At the DD-RSH-CAM level, a neutral sulfur antisite on the selenium site (S_{Se}) (site 2 of 2) in Cd5S2Se3 (C2, #5) (supercell of 40 atoms) shows a computed largest gap near E_F of 2.196 eV and a computed energy of the lowest unoccupied state relative to the highest occupied state of 2.196 eV.
At the TASK level, Sn substituting for As (site 2 of 2) in Ga6P3As2Sb (Cm) (1 in 6) shows a computed largest gap near E_F of 0.795 eV and a computed energy of the lowest unoccupied state relative to the highest occupied state of 0.000 eV.
At the HSE06 hybrid DFT level, a neutral helium interstitial defect (He_{i}) in LaCoPoO6 (P312, #149) (supercell of 27 atoms) shows a computed largest gap near E_F of 2.772 eV and a computed energy of the lowest unoccupied state relative to the highest occupied state of 2.772 eV.
At the HSE06 hybrid DFT level, α-As2Te3 (C2/m, #12) shows a computed largest gap near E_F of 0.831 eV and a computed energy of the lowest unoccupied state relative to the highest occupied state of 0.831 eV. Measurements on As2Te3 (C2/m) find a band gap of 1.0 eV (monoclinic, 0 K).